Calculated properties

[PET-OMat-S (machine-learned potential)] Hf₅Pt₃ [P4/mmm]: E_form = -0.81 eV atom⁻¹
[optB88-vdW] Cs2CdPb [Cmcm]: E_form = -0.35 eV atom⁻¹
[MACE-MPA-0 (machine-learned potential)] Ni₄BSi [P4/mmm]: E_form = -0.29 eV atom⁻¹
[PBEsol] TiIr2Al5 [I4/mmm]: E_form = -0.65 eV atom⁻¹
[r²SCAN] Mo3Ru2 [R-3m]: E_form = 0.25 eV atom⁻¹
[rMS-RPBEl] Sc₃Ga [Immm]: E_form = -0.35 eV atom⁻¹
[r²SCAN] Sr2LuInTe4 [P2/m]: E_form = -1.47 eV atom⁻¹
[PET-OMat-S (machine-learned potential)] Cr₂Zn₂CoNi [Amm2]: E_form = 0.03 eV atom⁻¹
[rev-vdW-DF2] Hf₂TeSe₆ [P-31m]: E_form = -0.88 eV atom⁻¹
[MS2] NaSnF2I [P21/m] (remark: doubtful: it includes the strain energy of another functional's geometry): E_form = -1.88 eV atom⁻¹
[HSE06] Cd₂AlIn₃S₈ [R-3m]: E_form = -0.82 eV atom⁻¹
[PBEsol] SnPd2SeS2 [C2/m]: E_form = -0.40 eV atom⁻¹
[HSE06] AlMoIrRh [Pmmm]: E_form = -0.35 eV atom⁻¹
[HSE06] ScAgCr₂O₈ [I-4m2]: E_form = -1.68 eV atom⁻¹
[r²SCAN] L12 PuPd₃ (remark: not the ground state): E_form = -0.71 eV atom⁻¹
[LDA] GaAlPSb [P3m1] (remark: doubtful: it includes the strain energy of another functional's geometry): E_form = -0.19 eV atom⁻¹
[PBEsol] MgHf₃N [Pm-3m]: E_form = -0.75 eV atom⁻¹
[LAK] CdRuNi2C [P4/mmm] (remark: doubtful: it includes the strain energy of another functional's geometry): E_form = 0.10 eV atom⁻¹
[rev-vdW-DF2] Co₂CuAl [P4/mmm] (remark: doubtful: it includes the strain energy of another functional's geometry): E_form = -0.15 eV atom⁻¹
[r²SCAN] Y₃Co₄As₄ [Immm]: E_form = -0.84 eV atom⁻¹
[r²SCAN] MgCd₅O₆ [P31m]: E_form = -1.47 eV atom⁻¹
[rev-vdW-DF2] InBNP [C2/m]: E_form = -0.13 eV atom⁻¹
[PBEsol] PbZn₄Te₅ [R-3m]: E_form = -0.19 eV atom⁻¹
[PBEsol] TiNi₃Si₂ [P-6m2]: E_form = -0.37 eV atom⁻¹
[SevenNet-0 (machine-learned potential)] CaMgCu₂Al₂ [P-3m1]: E_form = -0.26 eV atom⁻¹
[PET-OMat-S+D3(BJ) (machine-learned potential)] PbH₃Cl [Cmc2₁]: E_form = 0.03 eV atom⁻¹
[PET-MAD-S 1.6 (machine-learned potential)] Hf3TiC2S2 [P-3m1], P-3m1 order with 20% unlike pairs: E_form = -1.51 eV atom⁻¹
[r²SCAN] Li3Sc3Pd2PtSi3 [Imm2]: E_form = -0.86 eV atom⁻¹
[MACE-MPA-0 (machine-learned potential)] Ca5Cd2 [C2/c] (remark: doubtful: it relaxed to a cell whose proportions differ from the given one's by over 8%): E_form = -0.20 eV atom⁻¹
[MS2] ScHf₃C₂Te₂ [P-6m2] (remark: doubtful: it includes the strain energy of another functional's geometry): E_form = -0.92 eV atom⁻¹
[PET-OMat-S (machine-learned potential)] TiNi2Si3 [I4/mmm]: E_form = -0.53 eV atom⁻¹
[HSE06] CuAl₃ [P6₃/mmc] (remark: doubtful: it includes the strain energy of another functional's geometry): E_form = 0.06 eV atom⁻¹